Computed values

With r²SCAN with semicore states, we obtain for an O atom (bonded to 1 In, 2 Ga and 1 Zn at 1.90 to 2.39 Å) in In-Ga-Zn oxide (amorphous, 1:2:1 metal atomic ratio) (defect-free quenched configuration #6) (remark: such values missed their lab check; a learned potential made the glass) a C_Q (e²qQ/h) of ¹⁷O of 2.52 MHz. Calculations on an O atom (bonded to 1 In and 2 Ga; 3.22 Å from the defect) at interstitial H (charge -1; as a hydroxyl; nearest metals Ga at 2.4 Å, Ga at 2.5 Å, Ga at 2.7 Å, Ga at 2.8 Å and In at 3.2 Å) in amorphous In-Ga oxide (In:Ga = 1:2) with HSE06 on r²SCAN geometries (remark: such values missed their lab check; a learned potential made the glass; it may ionize in a larger cell; metals trap two of the electrons, and in HSE06 such forms are almost never as stable as charge +1) yield a C_Q (e²qQ/h) of ¹⁷O of 5.50 MHz. Calculations on an O atom (bonded to 2 In and 2 Zn; 2.75 Å from the defect) at interstitial H (charge +1; as a hydroxyl; nearest metals In at 2.5 Å, Ga at 2.6 Å, In at 2.7 Å, In at 2.7 Å and In at 2.7 Å) in In-Ga-Zn oxide (amorphous, 3:1:1 metal atomic ratio) with r2SCAN (remark: such values missed their lab check; a learned potential made the glass) yield a C_Q (e²qQ/h) of ¹⁷O of 2.94 MHz and an asymmetry parameter of the nuclear quadrupole interaction of 0.50. With HSE06 on r²SCAN geometries, we obtain for an O atom (bonded to 3 Ga; 3.65 Å from the defect) at an O vacancy (charge 0; the missing O was bonded to 1 In and 2 Ga; nearest metals Ga at 1.6 Å, Ga at 2.1 Å, In at 2.2 Å, Ga at 3.0 Å and Ga at 3.3 Å) in amorphous In-Ga oxide (In:Ga = 1:5) (remark: such values missed their lab check; a learned potential made the glass) a C_Q (e²qQ/h) of ¹⁷O of 4.67 MHz. With LAK on r²SCAN geometries, we obtain for an O atom (bonded to 3 In at 2.14 to 2.26 Å) in In-Ga-Zn oxide (amorphous, 10:1:1 metal atomic ratio) (defect-free quenched configuration #5) (remark: such values missed their lab check; a learned potential made the glass) a C_Q (e²qQ/h) of ¹⁷O of 3.36 MHz. With HSE06 on r²SCAN geometries, we obtain for an O atom (bonded to 1 In and 3 Ga; 3.63 Å from the defect) at an O vacancy (charge 0; the missing O was bonded to 1 In and 2 Ga; nearest metals In at 1.8 Å, Ga at 1.8 Å, Ga at 2.7 Å, Ga at 3.0 Å and In at 3.6 Å) in amorphous indium gallium oxide with an atomic In:Ga ratio of 2:1 (remark: such values missed their lab check; a learned potential made the glass; the structure isn't a minimum in HSE06; it may ionize in a larger cell) a C_Q (e²qQ/h) of ¹⁷O of 4.15 MHz. Calculations on an O atom (bonded to 1 In and 2 Ga; to 2 In and 2 Ga without the defect; 2.54 Å from the defect) at an O vacancy with one H 2.9 Å away (charge -1; as H on metal; the missing O was bonded to 1 In and 2 Ga; the metals nearest to the vacant site are Ga at 1.4 Å, Ga at 1.6 Å, In at 2.2 Å, Ga at 2.8 Å and Ga at 3.5 Å) in In-Ga-Zn oxide (amorphous, 2:3:1 metal atomic ratio) with HSE06 on r²SCAN geometries (remark: such values missed their lab check; a learned potential made the glass; metals trap two of the electrons, and in HSE06 such forms are almost never as stable as charge +1) yield a C_Q (e²qQ/h) of ¹⁷O of 5.47 MHz. With r2SCAN, we obtain for an O atom (bonded to 3 In; 3.19 Å from the defect) at interstitial H (charge -1; as a hydroxyl; nearest metals Ga at 2.4 Å, In at 2.8 Å, Zn at 2.9 Å, Zn at 3.0 Å and Ga at 3.6 Å) in In-Ga-Zn oxide (amorphous, 3:2:1 metal atomic ratio) (remark: such values missed their lab check; a learned potential made the glass; it may ionize in a larger cell; metals trap two of the electrons, and in HSE06 such forms are almost never as stable as charge +1; includes a lasting rearrangement of the glass) a C_Q (e²qQ/h) of ¹⁷O of 5.33 MHz and an asymmetry parameter of the nuclear quadrupole interaction of 0.35.